Computed values

## aminated m-HfO2(001) slab carrying bridge-bonded NH2 (3.8 nm⁻²) and bridge-bonded OH (3.8 nm⁻²), reaction N-H* + MoO2Cl2 → N-MoO2Cl* + HCl at a full inhibitor layer of aniline (bound by aniline + NH2* → C6H6N* + NH3; 3.8 per nm²), less one molecule per cell,, 1.06 nm² supercell, gas pressure 10 Pa
transition-state theory on r2SCAN+rVV10 results
remark: not checked against measurements; an unconfirmed saddle; the slab has a lower form; with estimated vibrations
Arrhenius activation energy of the reaction from the adsorbed state (400 °C): 0.90 eV
log10 of the prefactor of the reaction from the adsorbed state in s⁻¹ (400 °C): 13.2
log10 of the rate constant of the reaction from the adsorbed state in s⁻¹ (400 °C): 6.5
log10 of the reverse rate constant in s⁻¹ (400 °C): 9.2
log10 of the reaction probability per collision (400 °C): -0.6

## amorphous SiO2 surface bearing 4.1 OH groups per nm², reaction O-H* + HfCl4 → O-HfCl3* + HCl at a full inhibitor layer of (dimethylamino)dimethyl(octyl)silane (bound by SiMe2(nOct)(NMe2) + H* → SiC10H23* + C2H7N; 2.8 per nm²), less one molecule per cell,, 1.45 nm² supercell, gas pressure 10 Pa
transition-state theory on rev-vdW-DF2//r2SCAN+rVV10 results
remark: not checked against measurements; an unconfirmed saddle; one patch of a glass that a learned potential made; the reference layer relaxed to a lower form; the slab has a lower form; with estimated vibrations
Arrhenius activation energy of the reaction from the adsorbed state (250 °C): 0.82 eV
log10 of the rate constant of the reaction from the adsorbed state in s⁻¹ (250 °C): 5.2
log10 of the reverse rate constant in s⁻¹ (250 °C): 12.2
log10 of the reaction probability per collision (250 °C): -5.3

## amorphous Al2O3 with 7.2 OH per nm², reaction O-H* + SiPh(OMe)3 → O-SiPh(OMe)2* + MeOH (SiPh(OMe)3 = trimethoxy(phenyl)silane), 2.22 nm² cell, gas at 10 Pa
transition-state theory on r2SCAN+rVV10 results
remark: this method missed its lab check on sticking probabilities; a higher saddle may lie on the way; an unconfirmed saddle; from a constrained structure, not a true saddle; one patch of a glass that a learned potential made; the saddle may be that of another motion; the slab has a lower form
Arrhenius activation energy of the reaction from the adsorbed state (250 °C): 1.12 eV
log10 of the prefactor of the reaction from the adsorbed state in s⁻¹ (250 °C): 11.9
log10 of the rate constant of the reaction from the adsorbed state in s⁻¹ (250 °C): 1.2
log10 of the reverse rate constant in s⁻¹ (250 °C): 0.8
log10 of the reaction probability per collision (250 °C): -4.9

## β-Si3N4(0001) with 6.0 OH and 6.0 NH per nm², carrying the product of O-H* + Ru(EtCp)(NC4H4) → O-Ru(EtCp)* + pyrrole, reaction Ru(EtCp)* + H2 → RuH(EtCp)* + H* (with that H on an atom that held the fragment), 1.50 nm² supercell, gas pressure 10 Pa
transition-state theory on ωB97M-V//r2SCAN+rVV10 results
remark: not checked against measurements; the slab has a lower form
Arrhenius activation energy of the reaction from the adsorbed state (250 °C): 1.04 eV
log10 of the rate constant of the reaction from the adsorbed state in s⁻¹ (250 °C): 2.9
log10 of the reverse rate constant in s⁻¹ (250 °C): 7.8
log10 of the forward rate per site in s⁻¹, ignoring the reverse reaction (250 °C): -2.5

## pristine W(110), reaction MoO2Br2 → MoO2Br* + Br* at a full inhibitor layer of (dimethylamino)trimethylsilane (bound by SiMe3(NMe2) → SiC5H14N* + ½ H2; 2.0 per nm²), 1.48 nm² supercell, gas pressure 10 Pa
transition-state theory on rev-vdW-DF2//r2SCAN+rVV10 results
remark: not checked against measurements; a higher saddle may lie on the way; with estimated vibrations
Arrhenius activation energy of the reaction from the adsorbed state (400 °C): 0.44 eV
log10 of the rate constant of the reaction from the adsorbed state in s⁻¹ (400 °C): 9.9
log10 of the reverse rate constant in s⁻¹ (400 °C): 11.7
log10 of the forward rate per site in s⁻¹, ignoring the reverse reaction (400 °C): 4.1

## hydroxylated monoclinic ZrO2(-111), with 4.5 bridging OH per nm², carrying the product of O-H* + Ru(cymene)(chd) → O-Ru(cymene)(chd·H)*, reaction Ru(cymene)(chd·H)* + H2 → RuH(cymene)* + chd·H2, 1.33 nm² supercell, gas pressure 10 Pa
transition-state theory on HSE06-D3(BJ)//r2SCAN+rVV10 results
remark: not checked against measurements; a lower path may exist
Arrhenius activation energy of the reaction from the adsorbed state (250 °C): 0.81 eV
log10 of the rate constant of the reaction from the adsorbed state in s⁻¹ (250 °C): 4.8
log10 of the reverse rate constant in s⁻¹ (250 °C): 10.2
log10 of the reaction probability per collision (250 °C): -10.7

## silicon (100)-(2×1) surface in which every dimer carries one NH2 group and one hydrogen atom (NH2 always on the same side of the row), reaction N-H* + HfCl4 → N-HfCl3* + HCl at a full inhibitor layer of butanethiol (bound by BuSH + NH2* → C4H9S* + NH3; 3.4 per nm²), less one molecule per cell,, 1.18 nm² supercell, gas pressure 10 Pa
transition-state theory on rev-vdW-DF2//r2SCAN+rVV10 results
remark: not checked against measurements; from a constrained structure, not a true saddle; with estimated vibrations
Arrhenius activation energy of the reaction from the adsorbed state (250 °C): 1.48 eV
log10 of the rate constant of the reaction from the adsorbed state in s⁻¹ (250 °C): 0.0
log10 of the reverse rate constant in s⁻¹ (250 °C): 10.5
log10 of the reaction probability per collision (250 °C): -6.2

## pristine (100) surface of TiN, reaction MoCl5 → MoCl4* + Cl* at a full inhibitor layer of acetone (bound by acetone → C3H5O* + ½ H2; 3.4 per nm²), less one molecule per cell,, 1.78 nm² supercell, gas pressure 10 Pa
transition-state theory on rev-vdW-DF2//r2SCAN+rVV10 results
remark: not checked against measurements; from a constrained structure, not a true saddle; with estimated vibrations
Arrhenius activation energy of the reaction from the adsorbed state (400 °C): 0.91 eV
log10 of the rate constant of the reaction from the adsorbed state in s⁻¹ (400 °C): 6.4
log10 of the reverse rate constant in s⁻¹ (400 °C): 10.8
log10 of the forward rate per site in s⁻¹, ignoring the reverse reaction (400 °C): 4.1

## amorphous MoO3 with 4.1 OH/nm² (model of the native oxide on Mo), reaction C4H12NSi* + H2O → C4H13NOSi + H* at a full inhibitor layer of bis(dimethylamino)dimethylsilane (bound by SiMe2(NMe2)2 + H* → SiC4H12N* + C2H7N; 2.0 per nm²), 1.46 nm² supercell, gas pressure 10 Pa
transition-state theory on r2SCAN+rVV10 results
remark: this method missed its lab check on layers' densities and losses; from a constrained structure, not a true saddle; one patch of a glass that a learned potential made; with estimated vibrations
Arrhenius activation energy of the reaction from the adsorbed state (250 °C): 0.78 eV
log10 of the prefactor of the reaction from the adsorbed state in s⁻¹ (250 °C): 15.3
log10 of the rate constant of the reaction from the adsorbed state in s⁻¹ (250 °C): 7.8
log10 of the reaction probability per collision (250 °C): -6.0

## amorphous WO3 with 4.1 OH per nm² (a model of tungsten's native oxide), carrying the product of O-H* + Ru(cymene)(chd) → O-Ru(chd)(cymene·H)*, reaction Ru(chd)(cymene·H)* + H2 → RuH(chd)* + cymene·H2 (with further changes of bonds), 1.46 nm² supercell, gas pressure 10 Pa
transition-state theory on optB88-vdW//r2SCAN+rVV10 results
remark: not checked against measurements; a lower path may exist; one patch of a glass that a learned potential made
Arrhenius activation energy of the reaction from the adsorbed state (250 °C): 1.07 eV
log10 of the rate constant of the reaction from the adsorbed state in s⁻¹ (250 °C): 0.9
log10 of the reaction probability per collision (250 °C): -11.5

## wurtzite CoO(0001) with 5.7 bridging OH per nm² (a model of cobalt's native oxide), reaction MoCl5 → MoCl4* + Cl* at a full inhibitor layer of 3-hexyne (bound by hexyne + H* → C6H11*; 2.8 per nm²), 1.40 nm² cell, gas at 10 Pa
transition-state theory on r2SCAN+rVV10 results
remark: not checked against measurements; from a constrained structure, not a true saddle; its electronic state is in doubt; the adsorbed precursor is ionized, so this holds only at about one per cell; with estimated vibrations
Arrhenius activation energy of the reaction from the adsorbed state (400 °C): 1.39 eV
log10 of the prefactor of the reaction from the adsorbed state in s⁻¹ (400 °C): 12.1
log10 of the rate constant of the reaction from the adsorbed state in s⁻¹ (400 °C): 1.7
log10 of the forward rate per site in s⁻¹, ignoring the reverse reaction (400 °C): -3.3

## bare Cu(111), reaction Hf(OiPr)4 → C12H27HfO4* + H* (by C-H scission; Hf(OiPr)4 = tetraisopropoxohafnium) at a full inhibitor layer of acetic acid (bound by AcOH → C2H3O2* + ½ H2; 6.7 per nm²), 1.48 nm² cell, gas at 10 Pa
transition-state theory on r2SCAN+rVV10 results
remark: not checked against measurements; the inhibitors move aside, over an unknown barrier; with estimated vibrations
Arrhenius activation energy of the reaction from the adsorbed state (250 °C): 2.52 eV
log10 of the prefactor of the reaction from the adsorbed state in s⁻¹ (250 °C): 12.5
log10 of the rate constant of the reaction from the adsorbed state in s⁻¹ (250 °C): -11.8
log10 of the reaction probability per collision (250 °C): -24.8